Computed values

As measured, unstrained Ta2C (P-3m1) has a band gap of 0 eV (a metal, no gap). At the hybrid DFT (HSE06) level, α-tantalum hemicarbide [#164] (applied [11-20]–[1-100] shear of +3.6%) shows a calculated band gap of 0.0 eV. At the HSEsol level, trigonal Ge<sub>2</sub>SnS<sub>2</sub>Te [#156] shows a calculated smallest direct gap of 0.773 eV.